crystal	case	functional	remark	log10 of the ratio of the uptake rate on W(110) to that on Si3N4 at 150 °C	log10 of the ratio of the uptake rate on W(110) to that on Si3N4 at 250 °C	log10 of the ratio of the uptake rate on W(110) to that on Si3N4 at 350 °C
bare W(110) versus amorphous Si3N4 with 4.3 NH2 and 4.3 NH per nm²	initial uptake of tetrakis(ethylmethylamido)hafnium after the inhibitor aniline (100 Pa; a full layer wherever it stays), precursor at 10 Pa	transition-state theory on r2SCAN+rVV10 (no better than guessing on published processes)	this method missed its lab check on sticking probabilities; first steps on ideal surfaces, not a film's selectivity; one patch of a glass that a learned potential made; the slab has a lower form; this approach missed its lab check on selectivity; uptake on W(110) is rough	-1.8	-2.1	-2.2